Calculated properties

formula & symmetry & system & functional & remark & result \\
\hline
HfScAu8Zn2 & P-1 & at 3 GPa & DFT-PBEsol & - & average DOS within approximately ±0.4 eV of the Fermi level 0.331 states/eV per atom \\
WCrO4 & Immm, no. 71 & - & DFT-PBEsol & doubtful: the cell's symmetry or starting geometry may have kept it from a lower structure & average DOS within approximately ±0.4 eV of the Fermi level 0.284 states/eV per atom \\
Ta4Au & I4/m, no. 87 & - & vdW-DF3-opt2 & - & average DOS within approximately ±0.4 eV of the Fermi level 0.874 states/eV per atom \\
Ca2CoPtN2 & Pmmm, no. 47 & - & OFR2 & - & average DOS within approximately ±0.4 eV of the Fermi level 0.512 states/eV per atom \\
VAu3 & R-3m, no. 166 & - & DFT-HSE06 & - & average DOS within approximately ±0.4 eV of the Fermi level 0.376 states/eV per atom; spin polarisation in the vicinity of the Fermi level 8.27 %; largest atomic spin magnetic moment 2.740 μB \\
ScHf4Ti & Amm2, no. 38 & - & AM05 & - & average DOS within approximately ±0.4 eV of the Fermi level 0.966 states/eV per atom \\
Ca2LaAl9 & R-3m & - & DFT-r2SCAN & - & average DOS within approximately ±0.4 eV of the Fermi level 0.430 states/eV per atom \\
Ag2Al & Cmcm, no. 63 & - & DFT (LDA) & - & average DOS within approximately ±0.4 eV of the Fermi level 0.259 states/eV per atom \\
Lu2CuO4 & Cmce, no. 64 & - & LDA+SOC & - & average DOS within approximately ±0.4 eV of the Fermi level 0.161 states/eV per atom \\
FePt2 & C2/m, no. 12 & - & BEEF-vdW & - & average DOS within approximately ±0.4 eV of the Fermi level 0.814 states/eV per atom; spin polarisation in the vicinity of the Fermi level -32.09 %; largest atomic spin magnetic moment 3.050 μB \\
Y3NiAl4 & Im-3m, no. 229 & - & LAK & - & average DOS within approximately ±0.4 eV of the Fermi level 0.727 states/eV per atom \\
MgCdB4 & Pmmm, no. 47 & - & DFT-HSE06 & - & average DOS within approximately ±0.4 eV of the Fermi level 0.162 states/eV per atom; ΔE_mix vs. P6/mmm MgB2 and P6/mmm CdB2 8.029 meV atom⁻¹ \\